formula & symmetry & system & theory & remark & result \\
\hline
PdCuGa$_2$ & #123 & - & HSE06 hybrid DFT & - & DOS near E$_F$ (about ±0.2 eV) 0.186 states/eV per atom; avg. Fermi velocity v$_F$ 12.63 10⁵ m/s \\
Mg$_2$Zn$_4$S$_5$Se & #25 & - & DFT (PBEsol) & - & atomic volume 16.8 Å3/atom \\
BaCuGaSn2 & I4mm & on the lattice of BaPtGaSn2 & r2SCAN meta-GGA & - & e-ph resistivity at 300 K (I ∥ ab) 13.78 μΩ-cm; phonon-induced electrical resistivity in the c direction at 300 K 33.77 μΩ-cm; electron-phonon coupling constant λ 0.399; electronic mean free path at T = 300 K 10.03 nm \\
Nb$_3$W$_2$ & #139 & - & PET-OMat-S (machine-learned potential) & - & bulk modulus B 211 GPa \\
CsRbHfCl$_4$Br$_2$ & #119 & - & r2SCAN meta-GGA & - & ΔE$_f$ -2.22 eV/atom \\
Sc$_2$SnSe$_2$S$_2$ & #8 & - & PET-OMat-S (machine-learned potential) & - & v$_t$ (polycrystal) 2.607 km s⁻¹; Θ$_D$ (elastic) 293.9 K \\
In & #139 & - & DFT (PBEsol) & doubtful & mean NN distance 3.238 Å \\
In$_5$N$_4$Sb & #160 & - & DFT (PBEsol) & - & ΔE$_f$ 0.10 eV/atom \\
RuGe & #166 & lattice parameters set to PtGe values & HSE06 hybrid DFT & - & DOS near E$_F$ (about ±0.2 eV) 1.063 states/eV per atom; avg. Fermi velocity v$_F$ 3.346 10⁵ m/s \\
Ga$_4$Al$_3$PAs$_6$ & #160 & -1.5% [0001] uniaxial strain & HSE06 hybrid DFT & - & lowest Γ-point phonon frequency excluding acoustic modes (imaginary reported as negative) 39.02 cm⁻¹ \\
Ag8SF6 & R-3 & +1% biaxial strain in the (10-10) plane & DFT (PBEsol) & - & lowest Γ-point phonon frequency excluding acoustic modes (imaginary reported as negative) 29.53 cm⁻¹ \\
YHBr$_2$ & #194 & - & LDA+U & - & directionally averaged hole effective mass (harmonic mean) 1.048 mₑ \\
Ti$_2$W & #139 & - & HISS & - & atomic volume 16.7 Å3/atom \\
MgCd2ZnSe4 & P-42m & - & r2SCAN meta-GGA & - & directionally averaged hole effective mass (harmonic mean) 0.338 mₑ \\
ScZr2Al6 & P6/mmm & on the lattice of ScZr2Ga6 & HISS & - & computed VBM–CBM gap 0.00 eV \\
MgPd2Zn & P4/mmm & - & r2SCAN meta-GGA & - & room-temperature resistivity 4.1 μΩ-cm \\
ZrV2CuN & P4/mmm & - & r2SCAN meta-GGA & without LO-TO splitting & highest-frequency Γ mode without LO–TO splitting 735 cm⁻¹ \\
In2GaAsSb2 & P3m1 & - & SevenNet-0+D3(BJ) (machine-learned potential) & without LO-TO splitting & highest-frequency Γ mode without LO–TO splitting 200 cm⁻¹ \\
LaCu2Ga3 & P6/mmm & -0.8% biaxial strain in the (10-10) plane & DFT (PBEsol) & without LO-TO splitting & highest-frequency Γ mode without LO–TO splitting 252 cm⁻¹ \\
Mg$_2$Sn$_3$S$_3$Se$_2$ & #166 & - & PET-MAD-S 1.6 (machine-learned potential) & - & elastic modulus C$_{44}$ 41.56 GPa; polycrystalline Poisson's ratio ν (Hill average) 0.276; speed of sound (longitudinal, polycrystalline) 4.639 km s⁻¹; v$_t$ (polycrystal) 2.580 km s⁻¹; Θ$_D$ (elastic) 300.6 K \\
InGaS$_2$ & #46 & - & OFR2 & - & electron effective mass m* 0.25 mₑ \\
GaAl$_5$ & #164 & - & r2SCAN meta-GGA & - & ρλ product along [001] 5.657 10⁻¹⁶ Ω m² \\
Be3As2 & P63/mmc & - & DFT-LDA & without LO-TO splitting & highest-frequency Γ mode without LO–TO splitting 661 cm⁻¹ \\
V$_2$Ni & #164 & - & DFT-LDA & - & atomic volume 11.7 Å3/atom \\
SrHOBr & #186 & - & SevenNet-0 (machine-learned potential) & - & bulk modulus B 32 GPa \\
K$_3$LiO$_2$ & #72 & - & r2SCAN+D3(BJ) & - & ΔE$_f$ -1.34 eV/atom \\
Cd$_4$HgSeTe$_4$ & #44 & - & B3PW91 & - & computed VBM–CBM gap 1.22 eV \\
Pb$_5$HgSe$_4$Te$_2$ & #187 & - & SevenNet-0 (machine-learned potential) & - & atomic volume 38.6 Å3/atom \\
Ag$_3$P & #59 & - & DFT (PBEsol) & - & bulk modulus B 114 GPa \\
HfSnS$_4$ & #10 & - & evGW0@r2SCAN & - & computed VBM–CBM gap 1.06 eV \\
ScAgS$_2$ & #166 & - & r2SCAN+D3(BJ) & - & directionally averaged hole effective mass (harmonic mean) 0.474 mₑ \\
ZnSb2S & R3m & - & GAM & doubtful: it includes the strain energy of another functional's geometry & ΔE$_f$ -0.18 eV/atom \\